First-principles data

CuZr$_{2}$ [C2/m, monoclinic], under 5 GPa pressure by PET-MAD-S 1.6 (machine-learned potential) => minimum optical phonon frequency ω$_{min}$ at the Γ point (imaginary modes negative) 86.91 1/cm
WRu$_{2}$Ni [P4/mmm, tetragonal], ε_[001] = +2%, uniaxial by DFT-PBEsol => minimum optical phonon frequency ω$_{min}$ at the Γ point (imaginary modes negative) 112.9 1/cm
ordered In$_{0.25}$Al$_{0.75}$P$_{0.25}$Sb$_{0.75}$ [Pmm2, orthorhombic] by PET-OMat-S (machine-learned potential) => minimum optical phonon frequency ω$_{min}$ at the Γ point (imaginary modes negative) 42.69 1/cm
SrBi$_{2}$Sc$_{2}$O$_{7}$ [R32, rhombohedral] by DFT-r2SCAN => minimum optical phonon frequency ω$_{min}$ at the Γ point (imaginary modes negative) -32.03 1/cm, mean high-frequency relative permittivity 3.578, orientationally averaged refractive index in the long-wavelength limit 1.891, birefringence Δn (n$_{e}$ − n$_{o}$) -0.136
AgMg$_{2}$GaO$_{4}$ [I-42m, tetragonal], +3.38% [001]/[100] shear strain by DFT-PBEsol => minimum optical phonon frequency ω$_{min}$ at the Γ point (imaginary modes negative) 81.65 1/cm
KTaAs2 [I-42d], +0.8% biaxial strain in the (001) plane by DFT-r2SCAN => minimum optical phonon frequency ω$_{min}$ at the Γ point (imaginary modes negative) 24.87 1/cm
KTlInNbTe$_{4}$ [I222, orthorhombic] by DFT-PBEsol => minimum optical phonon frequency ω$_{min}$ at the Γ point (imaginary modes negative) 18.53 1/cm
BaZnGa [P-6m2, hexagonal] by WC => minimum optical phonon frequency ω$_{min}$ at the Γ point (imaginary modes negative) 76.63 1/cm